Calculated properties

Within GGA-PBEsol, CoNi2Si6 [Immm] (+3% biaxial strain in the (001) plane, other dimensions held) is found to have an average distance from each atom to its closest neighbor of 2.340 Å, a shortest Si–neighbor distance in the first coordination shell of 2.327 Å and a maximum distance from Si to its first-shell neighbors of 2.378 Å.
Within GGA-PBE, a nanosheet of NbWS$_{4}$ (niobium tungsten sulfide) is found to have an average distance from each atom to its closest neighbor of 2.431 Å, a geometric thickness (center to center of the outermost atoms) of 3.137 Å, a unit-cell parameter a of 3.273 Å, a cell length b of 5.685 Å and a mean distance between the tungsten site and the 6 closest atoms of 2.429 Å.
Within GGA-PBE, MnFePtNi [Pmmm] (+2.4% uniaxial strain along [100], other dimensions held) is found to have an average distance from each atom to its closest neighbor of 2.660 Å, a shortest Mn–neighbor distance in the first coordination shell of 2.660 Å and a maximum distance from Mn to its first-shell neighbors of 2.676 Å.
KTlCl2 [P-3m1] (on the lattice of KTlBr2) was studied in GGA-PBEsol, where its average distance from each atom to its closest neighbor equals 3.280 Å and its mean distance between the chlorine site and the 6 closest atoms equals 3.287 Å.
Within GGA-PBEsol, CrMoN$_{2}$ (chromium molybdenum nitride) [Cm] (+2.4% biaxial strain in the (100) plane) (remark: doubtful: the cells may differ in a second way, such as a distortion that only some of them made, so their differences needn't come from the stated change) is found to have an average distance from each atom to its closest neighbor of 2.034 Å, a shortest Mo–neighbor distance in the first coordination shell of 2.079 Å and a maximum distance from Mo to its first-shell neighbors of 2.204 Å.
Within GGA-PBEsol, Al3 La1 O12 Sr3 Ta1 [Amm2] (+1.6% uniaxial strain along [100], other dimensions held) is found to have an average distance from each atom to its closest neighbor of 2.049 Å, a shortest O–neighbor distance in the first coordination shell of 1.881 Å and a maximum distance from O to its first-shell neighbors of 1.972 Å.
TiPtS$_{4}$ (titanium platinum sulfide) [P2/m] (on the lattice of HfPtS4) was studied in PBE+D3(BJ), where its average distance from each atom to its closest neighbor equals 2.421 Å and its mean distance between the titanium site and the 6 closest atoms equals 2.454 Å.
Within GGA-PBEsol, TaNb [Cmmm] (+0.75% shear strain between [010] and [001]) is found to have an average distance from each atom to its closest neighbor of 2.835 Å, a shortest Ta–neighbor distance in the first coordination shell of 2.835 Å and a maximum distance from Ta to its first-shell neighbors of 2.841 Å.